DFT results

| crystal | symmetry | system | method | remark | result | lab value |
|---|---|---|---|---|---|---|
| CuPtS4 | C2/c | - | r2SCAN+rVV10 | - | mean phonon frequency 234 cm-1; Debye temperature of the mean phonon frequency 449 K; widest phonon gap 43 cm-1; zero point energy 43.5 meV/atom; isochoric specific heat at 298 K 0.340 J/(g K) | - |
| NaMnCl3 | R-3 | - | r2SCAN+U | - | energy of formation -1.82 eV/atom | formation enthalpy -214.5 kcal/mol (298 K, solution calorimetry) |
| Gd2W3O12 | Pbcn | - | DFT-r2SCAN | without LO-TO splitting | top optical phonon 1013 cm-1 | - |
| demicheleite-(Br) (BiSBr) | Pnma | - | r2SCAN and r2SCAN+rVV10 | - | static permittivity 35.4 | - |
| Ag2BeGeO4 | I-4 | - | DFT-r2SCAN | signs depend on the cell's orientation | piezoelectric strain coefficient (d14) 9.9 pC/N; piezoelectric strain coefficient (d15) 3.4 pC/N; piezoelectric strain coefficient (d31) 4.0 pC/N; piezoelectric strain coefficient (d36) 1.6 pC/N | - |
| CuGaTeS | Cc | temperature: 300 K | DFT-r2SCAN | - | median free path (heat carriers) 150 nm; median speed (heat carriers) 2.3 km/s; median lifetime (heat carriers) 64 ps | - |
| ordered HfSe0.5S1.5 | P-3m1 | temperature: 600 K | r2SCAN+rVV10 | - | lattice thermal conductivity within one 100 nm grain (a) 3.7 W/(m K); lattice thermal conductivity within one 100 nm grain (b) 3.7 W/(m K); lattice thermal conductivity within one 100 nm grain (c) 0.77 W/(m K) | - |
| Ba4Ta2WO12 | R3m | - | DFT-r2SCAN | - | volume 14.3 Å³/atom | - |
| Hf2ZrNi4As4 | Pm | - | DFT-r2SCAN | - | mean on site force constant (Hf) 176 N/m; mean on site force constant (Zr) 201 N/m; mean on site force constant (Ni) 110 N/m; mean on site force constant (As) 188 N/m | - |
| TiNb3N4 | Pm-3m | N 1s core level, reference: TiN, in space group 225 | DFT-r2SCAN | - | binding energy from the Fermi level 397.60 eV; binding energy shift 0.43 eV; initial state part of the shift 0.58 eV; screening part of the shift -0.15 eV | - |
| Zn2Mo3O8 | P63mc | at 600 K | r2SCAN+U | - | lattice thermal conductivity 4.8 W/(m K); isotopically pure lattice thermal conductivity 4.9 W/(m K); lattice thermal conductivity in 100 nm grains 3.5 W/(m K); lattice thermal diffusivity 1.4 mm²/s; isochoric heat capacity 3.46 MJ/(m³ K); heat capacity weighted anharmonic linewidth percent of frequency 2.9 | - |
| HfFe6Ge6 | P6/mmm | - | DFT-r2SCAN | - | mean on site force constant (Hf) 144 N/m; mean on site force constant (Fe) 170 N/m; mean on site force constant (Ge) 139 N/m | - |
| CaFe2SnO6 | R3 | - | r2SCAN+U | - | switching barrier upper bound 138 meV/atom; polar well depth upper bound 63.9 meV/atom; ideal switching field upper bound 32.3 MV/cm; non-polar reference's energy above the crystal 138 meV/atom | - |
| Rb4Fe2O5 | C2/c | - | r2SCAN+U | - | rms displacement at 298 K (Rb, a) 0.139 Å; rms displacement at 298 K (Rb, b) 0.138 Å; rms displacement at 298 K (Rb, c) 0.147 Å; rms displacement at 298 K (Fe, a) 0.113 Å; rms displacement at 298 K (Fe, b) 0.096 Å; rms displacement at 298 K (Fe, c) 0.113 Å | - |
| BaIn(BF4)F2 | P1 | - | r2SCAN+rVV10 | without LO-TO splitting | top optical phonon 1106 cm-1 | - |
| Sr2LaSbO6 | R-3 | temperature: 300 K | DFT-r2SCAN | - | median free path (heat carriers) 2.0 nm; median speed (heat carriers) 2.3 km/s; median lifetime (heat carriers) 0.91 ps | - |